Calculated properties

SiO₂(101) (α-cristobalite, 4.9 single silanols/nm²), band of the antisymmetric Hf-O stretch of OH bonded to Hf (one mode per cell) at the reacting site before the step Hf-O-H* + Zr(NMe2)4 → Hf-O-Zr(NMe2)3* + HNMe2 (earlier: HfCl4 binds at O-H and loses Cl as HCl, then H2O replaces the grafted group's Cl with OH, releasing HCl (three times)), in-plane cell area of 1.6 nm² by rev-vdW-DF2 (remark: not checked against measurements; less sure, as it couples to atoms that were held) → IR intensity per cell with the field normal to the surface 0.4 km/mol